Compound  Symmetry  Theory  Result
Fr2BaZn3F12  R-3m  r²SCAN  Vzz(Fr) -10.9 ×10²¹ V/m²; η of the EFG at Fr 0.00; Vzz(Ba) 8.37 ×10²¹ V/m²; η of the EFG at Ba 0.00; magnitude of the Ba quadrupole coupling constant 47.8 MHz; highest NQR transition frequency for Ba 23.9 MHz
ordered ZnTe0.5Se0.5  P-4m2  r2SCAN+rVV10  Vzz(Se) -4.55 ×10²¹ V/m²; η of the EFG at Se 0.00
AIS (AgInS2)  R-3m  r²SCAN  Vzz(S) 2.70 ×10²¹ V/m²; η of the EFG at S 0.00; magnitude of the S quadrupole coupling constant 4.53 MHz; highest NQR transition frequency for S 2.26 MHz
Nb6VRu5  Cmmm  r²SCAN  Vzz(V) -0.84 ×10²¹ V/m²; η of the EFG at V 0.23; magnitude of the V quadrupole coupling constant 1.05 MHz; highest NQR transition frequency for V 0.224 MHz
CaPt2Al5  Immm  r²SCAN  Vzz(Ca) 3.84 ×10²¹ V/m²; η of the EFG at Ca 0.31; magnitude of the Ca quadrupole coupling constant 3.79 MHz; highest NQR transition frequency for Ca 0.805 MHz
Ca2Rh2Sn  P4/mbm  r²SCAN  Vzz(Ca) -3.65 ×10²¹ V/m²; η of the EFG at Ca 0.22; magnitude of the Ca quadrupole coupling constant 3.60 MHz; highest NQR transition frequency for Ca 0.768 MHz; Vzz(Rh) -2.53 ×10²¹ V/m²; η of the EFG at Rh 0.07
Ti2Mn2Rh2GeSi  P-4m2  r²SCAN  Vzz(Mn) -0.075 ×10²¹ V/m²; η of the EFG at Mn 0.16; magnitude of the Mn quadrupole coupling constant 0.600 MHz; highest NQR transition frequency for Mn 0.179 MHz; Vzz(Rh) -0.94 ×10²¹ V/m²; η of the EFG at Rh 0.75
WMo2  Cmcm  r²SCAN  Vzz(W) 1.72 ×10²¹ V/m²; η of the EFG at W 0.01
Sc4C2SbS  P-6m2  r²SCAN  Vzz(C) 0.36 ×10²¹ V/m²; η of the EFG at C 0.00; Vzz(Sb) -35.2 ×10²¹ V/m²; η of the EFG at Sb 0.00; magnitude of the Sb quadrupole coupling constant 462 MHz; highest NQR transition frequency for Sb 139 MHz
Mg6NiCrO8  P4/mmm  r2SCAN+U  Vzz(Ni) -3.97 ×10²¹ V/m²; η of the EFG at Ni 0.00; magnitude of the Ni quadrupole coupling constant 15.5 MHz; highest NQR transition frequency for Ni 7.77 MHz; Vzz(Cr) -9.50 ×10²¹ V/m²; η of the EFG at Cr 0.00
CaYAuS3  Cmcm  r²SCAN  Vzz(Ca) 1.35 ×10²¹ V/m²; η of the EFG at Ca 0.92; magnitude of the Ca quadrupole coupling constant 1.33 MHz; highest NQR transition frequency for Ca 0.260 MHz; Vzz(Y) 4.18 ×10²¹ V/m²; η of the EFG at Y 0.03
CaMg4Ag5  P4/mmm  r²SCAN  Vzz(Ca) -1.50 ×10²¹ V/m²; η of the EFG at Ca 0.00; magnitude of the Ca quadrupole coupling constant 1.48 MHz; highest NQR transition frequency for Ca 0.317 MHz
HfTi2MnCo8  R3m  r²SCAN  Vzz(Hf) 0.18 ×10²¹ V/m²; η of the EFG at Hf 0.00; magnitude of the Hf quadrupole coupling constant 14.4 MHz; highest NQR transition frequency for Hf 3.09 MHz; Vzz(Mn) 0.37 ×10²¹ V/m²; η of the EFG at Mn 0.00
TlBe2VF8  R-3  r2SCAN+U  Vzz(V) 8.13 ×10²¹ V/m²; η of the EFG at V 0.00; magnitude of the V quadrupole coupling constant 10.2 MHz; highest NQR transition frequency for V 2.19 MHz
Sc3Au4Zn2Ga2  P-3m1  r²SCAN  Vzz(Zn) 1.02 ×10²¹ V/m²; η of the EFG at Zn 0.00; magnitude of the Zn quadrupole coupling constant 3.02 MHz; highest NQR transition frequency for Zn 0.906 MHz; Vzz(Ga) 9.69 ×10²¹ V/m²; η of the EFG at Ga 0.00
Zr2RhPt5  Pbam  r²SCAN  Vzz(Zr) -0.44 ×10²¹ V/m²; η of the EFG at Zr 0.29; magnitude of the Zr quadrupole coupling constant 1.87 MHz; highest NQR transition frequency for Zr 0.551 MHz; Vzz(Rh) -4.28 ×10²¹ V/m²; η of the EFG at Rh 0.26